a free-standing (11-20) film of 6 cation layers cut from α (corundum, R-3c) Al2O3, indexed on a 4.8 × 4.8 × 13.0 Å cell, with 1 × (O replaced by 2 F) on each face per 36 Å² cell | one-shot HSE06 on r2SCAN+rVV10 orbitals and geometries (remark: this method missed its lab check; the k-mesh can miss a band edge) | ionisation energy from the bulk band edge (mean of both faces): 9.41 eV
a free-standing (011) film of 8 cation layers cut from non-polar orthorhombic (Pbcn) ZrO2, indexed on a 5.0 × 5.6 × 5.2 Å cell, with 2 H2O taken up on each face per 38 Å² cell | r2SCAN+rVV10 (remark: not checked against measurements; the Pbcn crystal isn't quite a minimum; it may have no barrier to the lower form; sensitive to the arrangement of H; only metastable; the k-mesh can miss a band edge) | E_vac − E_VBM averaged over both surfaces: 7.00 eV | electron affinity referenced to the mean vacuum level of the two surfaces: 2.39 eV | computed VBM–CBM gap (counting any surface states): 4.60 eV
freestanding (011)-oriented monoclinic Hf0.5Zr0.5O2 (P21/c) thin film with a thickness of 8 cation layers, alternately stacked Hf and Zr planes, NH replacing O at a coverage of 1 per 38 Å² cell on each face | r2SCAN+rVV10 (remark: the same calculation in HSE06 missed its lab check; sensitive to the arrangement of H; the k-mesh can miss a band edge) | ionisation energy I from bulk Ev at the face with higher E_vac: 6.38 eV | bulk-based ionization potential (IP) of the surface with lower E_vac: 6.33 eV
slab model of the orthorhombic Pca21 HfO2 (100) surface (free-standing, 12 cation layers), uncapped clean surfaces, c-axis polar | r2SCAN+rVV10 (remark: not checked against measurements; the k-mesh can miss a band edge) | E_vac − E_VBM averaged over both surfaces: 7.67 eV | electron affinity referenced to the mean vacuum level of the two surfaces: 3.38 eV | computed VBM–CBM gap (counting any surface states): 4.29 eV